{"compound": "isolated neutral Ti–Br atom pair", "system": "lowest electronic state found, relative to the separate atoms", "method": "scalar-relativistic MP2", "remark": "not checked against measurements", "two-body interaction energy at 0.9 Å separation [eV]": 186.4, "two-body interaction energy at 1 Å separation [eV]": 119.8, "two-body interaction energy at 1.1 Å separation [eV]": 77.74, "two-body interaction energy at 1.2 Å separation [eV]": 51.31, "two-body interaction energy at 1.3 Å separation [eV]": 33.01, "two-body interaction energy at 1.4 Å separation [eV]": 20.56}
{"compound": "isolated neutral Mn–Kr atom pair", "system": "lowest electronic state found, relative to the separate atoms", "method": "scalar-relativistic LDA", "remark": "not checked against measurements", "two-body interaction energy at 0.6 Å separation [eV]": 837.1, "two-body interaction energy at 0.7 Å separation [eV]": 497.7, "two-body interaction energy at 0.8 Å separation [eV]": 300.8, "two-body interaction energy at 0.9 Å separation [eV]": 183.0, "two-body interaction energy at 1 Å separation [eV]": 114.9, "two-body interaction energy at 1.1 Å separation [eV]": 74.16}
{"compound": "an isolated pair of neutral As and Xe atoms", "system": "lowest electronic state found, relative to the separate atoms", "method": "scalar-relativistic MP2", "remark": "not checked against measurements", "two-body interaction energy at 2.4 Å separation [eV]": 2.146, "two-body interaction energy at 2.6 Å separation [eV]": 1.603, "two-body interaction energy at 2.8 Å separation [eV]": 0.892, "two-body interaction energy at 3 Å separation [eV]": 0.478, "two-body interaction energy at 3.25 Å separation [eV]": 0.202, "two-body interaction energy at 3.5 Å separation [eV]": 0.071}
{"compound": "an isolated pair of neutral B and Al atoms", "system": "lowest electronic state found, relative to the separate atoms", "method": "scalar-relativistic PBE0", "remark": "not checked against measurements", "two-body interaction energy at 0.07 Å separation [eV]": 8518.0, "two-body interaction energy at 0.1 Å separation [eV]": 5077.3, "two-body interaction energy at 0.125 Å separation [eV]": 3567.6, "two-body interaction energy at 0.15 Å separation [eV]": 2629.4, "two-body interaction energy at 0.2 Å separation [eV]": 1590.9, "two-body interaction energy at 0.25 Å separation [eV]": 1067.3}
{"compound": "isolated neutral Cl–Co atom pair", "system": "lowest electronic state found, relative to the separate atoms", "method": "scalar-relativistic CCSD(T)", "remark": "not checked against measurements", "two-body interaction energy at 1.8 Å separation [eV]": -2.286}
{"compound": "isolated neutral F–Cu atom pair", "system": "lowest electronic state found, relative to the separate atoms", "method": "scalar-relativistic CCSD(T)", "remark": "not checked against measurements", "two-body interaction energy at 0.15 Å separation [eV]": 8901.4, "two-body interaction energy at 0.2 Å separation [eV]": 5043.8, "two-body interaction energy at 0.25 Å separation [eV]": 3157.1, "two-body interaction energy at 0.3 Å separation [eV]": 2129.3, "two-body interaction energy at 0.35 Å separation [eV]": 1450.3, "two-body interaction energy at 0.4 Å separation [eV]": 988.9}
{"compound": "isolated neutral Br–Os atom pair", "system": "lowest electronic state found, relative to the separate atoms", "method": "scalar-relativistic ωB97M-V", "remark": "not checked against measurements", "two-body interaction energy at 0.8 Å separation [eV]": 551.6, "two-body interaction energy at 0.9 Å separation [eV]": 340.7, "two-body interaction energy at 1 Å separation [eV]": 213.6}
{"compound": "an isolated pair of neutral Cl and Cr atoms", "system": "lowest electronic state found, relative to the separate atoms", "method": "scalar-relativistic PBE0", "remark": "not checked against measurements", "two-body interaction energy at 0.5 Å separation [eV]": 841.2, "two-body interaction energy at 0.6 Å separation [eV]": 495.6, "two-body interaction energy at 0.7 Å separation [eV]": 298.7, "two-body interaction energy at 0.8 Å separation [eV]": 176.0, "two-body interaction energy at 0.9 Å separation [eV]": 106.4, "two-body interaction energy at 1 Å separation [eV]": 68.01}
{"compound": "isolated neutral Tc–Pb atom pair", "system": "lowest electronic state found, relative to the separate atoms", "method": "scalar-relativistic Hartree-Fock", "remark": "not checked against measurements; lacks spin-orbit coupling, which matters here", "two-body interaction energy at 1.8 Å separation [eV]": 13.54, "two-body interaction energy at 2 Å separation [eV]": 5.799, "two-body interaction energy at 2.2 Å separation [eV]": 1.934, "two-body interaction energy at 2.4 Å separation [eV]": 0.121}
{"compound": "isolated neutral Ne–Hf atom pair", "system": "lowest electronic state found, relative to the separate atoms", "method": "scalar-relativistic MP2", "remark": "not checked against measurements", "two-body interaction energy at 0.25 Å separation [eV]": 6886.2, "two-body interaction energy at 0.3 Å separation [eV]": 4437.7, "two-body interaction energy at 0.35 Å separation [eV]": 2936.6, "two-body interaction energy at 0.4 Å separation [eV]": 2017.4, "two-body interaction energy at 0.45 Å separation [eV]": 1432.9, "two-body interaction energy at 0.5 Å separation [eV]": 1041.0}
{"compound": "isolated neutral Ga–Zr atom pair", "system": "lowest electronic state found, relative to the separate atoms", "method": "scalar-relativistic ωB97M-V", "remark": "not checked against measurements", "two-body interaction energy at 2.2 Å separation [eV]": -0.299, "two-body interaction energy at 2.4 Å separation [eV]": -1.034}
{"compound": "isolated neutral Zn–W atom pair", "system": "lowest electronic state found, relative to the separate atoms", "method": "scalar-relativistic Hartree-Fock", "remark": "not checked against measurements; lacks spin-orbit coupling, which matters here", "two-body interaction energy at 1 Å separation [eV]": 164.0, "two-body interaction energy at 1.1 Å separation [eV]": 105.1, "two-body interaction energy at 1.2 Å separation [eV]": 68.79, "two-body interaction energy at 1.3 Å separation [eV]": 46.01, "two-body interaction energy at 1.4 Å separation [eV]": 31.57, "two-body interaction energy at 1.5 Å separation [eV]": 21.62}
{"compound": "isolated neutral Ti–Ga atom pair", "system": "lowest electronic state found, relative to the separate atoms", "method": "scalar-relativistic Hartree-Fock", "remark": "not checked against measurements", "two-body interaction energy at 0.25 Å separation [eV]": 7478.2, "two-body interaction energy at 0.3 Å separation [eV]": 4838.9, "two-body interaction energy at 0.35 Å separation [eV]": 3311.8, "two-body interaction energy at 0.4 Å separation [eV]": 2369.7, "two-body interaction energy at 0.45 Å separation [eV]": 1677.7, "two-body interaction energy at 0.5 Å separation [eV]": 1185.1}
{"compound": "isolated neutral Mg–Zn atom pair", "system": "lowest electronic state found, relative to the separate atoms", "method": "scalar-relativistic Hartree-Fock", "remark": "not checked against measurements", "two-body interaction energy at 0.5 Å separation [eV]": 718.1, "two-body interaction energy at 0.6 Å separation [eV]": 416.9, "two-body interaction energy at 0.7 Å separation [eV]": 255.8, "two-body interaction energy at 0.8 Å separation [eV]": 154.8, "two-body interaction energy at 0.9 Å separation [eV]": 94.11, "two-body interaction energy at 1 Å separation [eV]": 59.12}
{"compound": "an isolated pair of neutral Na atoms", "system": "lowest electronic state found, relative to the separate atoms", "method": "scalar-relativistic PBE0", "remark": "not checked against measurements", "two-body interaction energy at 0.1 Å separation [eV]": 9153.7, "two-body interaction energy at 0.125 Å separation [eV]": 6428.5, "two-body interaction energy at 0.15 Å separation [eV]": 4755.4, "two-body interaction energy at 0.2 Å separation [eV]": 2872.7, "two-body interaction energy at 0.25 Å separation [eV]": 1854.5, "two-body interaction energy at 0.3 Å separation [eV]": 1234.0}
{"compound": "isolated neutral P–Mo atom pair", "system": "lowest electronic state found, relative to the separate atoms", "method": "scalar-relativistic LDA", "remark": "not checked against measurements", "two-body interaction energy at 0.5 Å separation [eV]": 1179.6, "two-body interaction energy at 0.6 Å separation [eV]": 671.6, "two-body interaction energy at 0.7 Å separation [eV]": 412.8, "two-body interaction energy at 0.8 Å separation [eV]": 262.3, "two-body interaction energy at 0.9 Å separation [eV]": 166.2, "two-body interaction energy at 1 Å separation [eV]": 103.9}
{"compound": "an isolated pair of neutral Y and Ir atoms", "system": "lowest electronic state found, relative to the separate atoms", "method": "scalar-relativistic PBE0", "remark": "not checked against measurements", "two-body interaction energy at 0.8 Å separation [eV]": 631.6, "two-body interaction energy at 0.9 Å separation [eV]": 378.4, "two-body interaction energy at 1 Å separation [eV]": 227.9}
{"compound": "an isolated pair of neutral Mg and Sb atoms", "system": "lowest electronic state found, relative to the separate atoms", "method": "scalar-relativistic MP2", "remark": "not checked against measurements", "two-body interaction energy at 0.6 Å separation [eV]": 679.9, "two-body interaction energy at 0.7 Å separation [eV]": 424.2, "two-body interaction energy at 0.8 Å separation [eV]": 267.7, "two-body interaction energy at 0.9 Å separation [eV]": 166.8, "two-body interaction energy at 1 Å separation [eV]": 105.7, "two-body interaction energy at 1.1 Å separation [eV]": 68.95}
{"compound": "isolated neutral N–Kr atom pair", "system": "lowest electronic state found, relative to the separate atoms", "method": "scalar-relativistic ωB97M-V", "remark": "not checked against measurements", "two-body interaction energy at 0.125 Å separation [eV]": 11778.9, "two-body interaction energy at 0.15 Å separation [eV]": 8482.5, "two-body interaction energy at 0.2 Å separation [eV]": 4896.2, "two-body interaction energy at 0.25 Å separation [eV]": 3158.6, "two-body interaction energy at 0.3 Å separation [eV]": 2132.2, "two-body interaction energy at 0.35 Å separation [eV]": 1461.2}
{"compound": "isolated neutral Ar–Ar atom pair", "system": "lowest electronic state found, relative to the separate atoms", "method": "scalar-relativistic LDA", "remark": "the same calculation in r2SCAN missed its lab check on noble gases' repulsion below 80 eV", "two-body interaction energy at 0.45 Å separation [eV]": 1025.2, "two-body interaction energy at 0.5 Å separation [eV]": 776.0, "two-body interaction energy at 0.6 Å separation [eV]": 478.0, "two-body interaction energy at 0.7 Å separation [eV]": 317.5, "two-body interaction energy at 0.8 Å separation [eV]": 211.9, "two-body interaction energy at 0.9 Å separation [eV]": 139.6}
{"compound": "an isolated pair of neutral Ir and Hg atoms", "system": "lowest electronic state found, relative to the separate atoms", "method": "scalar-relativistic PBE0", "remark": "not checked against measurements; lacks spin-orbit coupling, which matters here", "two-body interaction energy at 2 Å separation [eV]": 3.683, "two-body interaction energy at 2.2 Å separation [eV]": 0.844, "two-body interaction energy at 2.4 Å separation [eV]": -0.324, "two-body interaction energy at 2.6 Å separation [eV]": -0.644}
{"compound": "isolated neutral N–I atom pair", "system": "lowest electronic state found, relative to the separate atoms", "method": "scalar-relativistic Hartree-Fock", "remark": "not checked against measurements", "two-body interaction energy at 1.8 Å separation [eV]": 0.655, "two-body interaction energy at 2 Å separation [eV]": 0.129}
{"compound": "isolated neutral Tc–Te atom pair", "system": "lowest electronic state found, relative to the separate atoms", "method": "scalar-relativistic Hartree-Fock", "remark": "not checked against measurements", "two-body interaction energy at 0.35 Å separation [eV]": 8639.0, "two-body interaction energy at 0.4 Å separation [eV]": 5948.8, "two-body interaction energy at 0.45 Å separation [eV]": 4288.7, "two-body interaction energy at 0.5 Å separation [eV]": 3193.2, "two-body interaction energy at 0.6 Å separation [eV]": 1837.2, "two-body interaction energy at 0.7 Å separation [eV]": 1062.2}
{"compound": "an isolated pair of neutral Nb and Lu atoms", "system": "lowest electronic state found, relative to the separate atoms", "method": "scalar-relativistic PBE0", "remark": "not checked against measurements", "two-body interaction energy at 1.4 Å separation [eV]": 31.50, "two-body interaction energy at 1.5 Å separation [eV]": 18.89, "two-body interaction energy at 1.6 Å separation [eV]": 10.89, "two-body interaction energy at 1.8 Å separation [eV]": 2.965, "two-body interaction energy at 2 Å separation [eV]": -0.077, "two-body interaction energy at 2.2 Å separation [eV]": -1.162}
{"compound": "isolated neutral Se–La atom pair", "system": "lowest electronic state found, relative to the separate atoms", "method": "scalar-relativistic MP2", "remark": "not checked against measurements", "two-body interaction energy at 1.8 Å separation [eV]": 5.351, "two-body interaction energy at 2 Å separation [eV]": -1.343, "two-body interaction energy at 2.2 Å separation [eV]": -4.332}
{"compound": "an isolated pair of neutral Ne and Al atoms", "system": "lowest electronic state found, relative to the separate atoms", "method": "scalar-relativistic MP2", "remark": "not checked against measurements; the basis may hold a barely bound electron too tightly", "two-body interaction energy at 0.125 Å separation [eV]": 6874.0}
{"compound": "isolated neutral Rb–Ba atom pair", "system": "lowest electronic state found, relative to the separate atoms", "method": "scalar-relativistic ωB97M-V", "remark": "not checked against measurements", "two-body interaction energy at 3.75 Å separation [eV]": 0.169, "two-body interaction energy at 4 Å separation [eV]": -0.008}
{"compound": "isolated neutral Mn–Rh atom pair", "system": "lowest electronic state found, relative to the separate atoms", "method": "scalar-relativistic MP2", "remark": "not checked against measurements; far from CCSD(T), as second order isn't enough", "two-body interaction energy at 1.3 Å separation [eV]": 18.39, "two-body interaction energy at 1.4 Å separation [eV]": 8.649}
{"compound": "isolated neutral N–Ge atom pair", "system": "lowest electronic state found, relative to the separate atoms", "method": "scalar-relativistic ωB97M-V", "remark": "not checked against measurements", "two-body interaction energy at 0.125 Å separation [eV]": 10634.2, "two-body interaction energy at 0.15 Å separation [eV]": 7655.4, "two-body interaction energy at 0.2 Å separation [eV]": 4349.5, "two-body interaction energy at 0.25 Å separation [eV]": 2733.6, "two-body interaction energy at 0.3 Å separation [eV]": 1853.9, "two-body interaction energy at 0.35 Å separation [eV]": 1284.5}
{"compound": "isolated neutral He–In atom pair", "system": "lowest electronic state found, relative to the separate atoms", "method": "scalar-relativistic CCSD(T)", "remark": "not checked against measurements", "two-body interaction energy at 0.3 Å separation [eV]": 863.3, "two-body interaction energy at 0.35 Å separation [eV]": 595.0, "two-body interaction energy at 0.4 Å separation [eV]": 419.8, "two-body interaction energy at 0.45 Å separation [eV]": 303.8, "two-body interaction energy at 0.5 Å separation [eV]": 225.6, "two-body interaction energy at 0.6 Å separation [eV]": 133.0}
{"compound": "isolated neutral Ti–Zr atom pair", "system": "lowest electronic state found, relative to the separate atoms", "method": "scalar-relativistic CCSD(T)", "remark": "not checked against measurements", "two-body interaction energy at 0.35 Å separation [eV]": 4174.4, "two-body interaction energy at 0.4 Å separation [eV]": 2873.5, "two-body interaction energy at 0.45 Å separation [eV]": 2053.3, "two-body interaction energy at 0.5 Å separation [eV]": 1512.6, "two-body interaction energy at 0.6 Å separation [eV]": 867.2, "two-body interaction energy at 0.7 Å separation [eV]": 519.2}
{"compound": "isolated neutral Cl–La atom pair", "system": "lowest electronic state found, relative to the separate atoms", "method": "scalar-relativistic r²SCAN", "remark": "not checked against measurements; r2SCAN's free La atom has a configuration that isn't the lowest in CCSD(T)", "two-body interaction energy at 1.6 Å separation [eV]": 12.59, "two-body interaction energy at 1.8 Å separation [eV]": 2.731, "two-body interaction energy at 2 Å separation [eV]": -2.112, "two-body interaction energy at 2.2 Å separation [eV]": -4.359}